Calculated properties

## Cr2OCl2 (space group Fddd)
r²SCAN+U results
energy separation to the next valence band of the same spin: 0.26 eV

## Bi2AlY5 (space group Pnma)
r²SCAN+rVV10 results
formation energy per atom: -0.73 eV atom⁻¹

## Hf$_5$Ru$_4$Al (space group P4/mmm, tetragonal)
r²SCAN results
density of states at the Fermi energy including spin-orbit interaction: 0.49 per eV per atom
cohesive energy with SOC: 6.54 eV atom⁻¹

## La2RhIrP2O2 (space group P-4m2)
r²SCAN results
unscreened plasma frequency: 3.30 eV
square root of the mean-square Fermi velocity: 3.97 ×10⁵ m/s
product of electrical resistivity ρ and carrier mean free path λ: 20.5 ×10⁻¹⁶ Ω m²
plasma frequency along the direction where it is lowest: 0.24 eV
largest principal value of ω$_p$: 4.04 eV
ρ × λ (best axis): 13.7 ×10⁻¹⁶ Ω m²

## Ba$_8$SrSb$_6$ (space group R-3, rhombohedral)
r²SCAN+rVV10 results
elastic tensor component C$_{15}$: -3.9 GPa

## Y$_3$CuSe$_6$ (space group P2$_1$/m, monoclinic)
r²SCAN results
band gap E$_g$ neglecting spin-orbit coupling (r2SCAN): 0.92 eV

## AgAuBi (space group P4/nmm, tetragonal)
r²SCAN results
volume: 22.1 A^3/atom

## CrS6F2 (space group C2/m)
r²SCAN+rVV10 results
electron effective mass: 1.80 m_e

## Ti$_4$TaGe$_3$ (space group I4/mcm, tetragonal)
r²SCAN results
ε″ (interband, 0.5 eV): 65
ε″ (interband, 0.75 eV): 40
ε″ (interband, 1 eV): 28
ε″ (interband, 1.25 eV): 26
ε″ (interband, 1.5 eV): 20
ε″ (interband, 2 eV): 17

## HfNb3Mn8 (space group Cm)
r²SCAN results
volume dependence of the magnetic moment, ∂ln m/∂ln V: 1.72
B: 103 GPa

## K$_2$Sc$_2$PaSe$_6$ (space group C2/m, monoclinic)
r²SCAN+rVV10 results
total magnetic moment per atom: 0.09 Bohr magnetons per atom

## Rb2CaUS4 (space group P2/m)
r²SCAN+rVV10 shifted to the HSE06 gap results
RI at 589 nm (40° from the c axis): 2.02
refractive index at 589 nm in a direction 23° from the a axis: 2.13
refractive index at 589 nm for light polarized along b: 2.23